Simulation summary

Compound & Space group & System & Theory & Vacuum work function [eV] \\
\hline
Ba2P & R-3m & (10-11) surface, 3.9 Å film & MS2 & 2.43 \\
ordered Hf$_{0.5}$Zr$_{0.5}$C(11$\bar{2}$0) slab & P$\bar{6}$m2, no. 187 & 10.0 Å film & PBEsol & 3.57 \\
hexagonal molybdenum phosphide(11$\bar{2}$0) slab & - & 9.7 Å film & PBEsol & 4.64 \\
Ni$_2$Cu$_3$(10$\bar{1}$1) slab & R$\bar{3}$m, no. 166 & 8.7 Å film & RPBE & 4.14 \\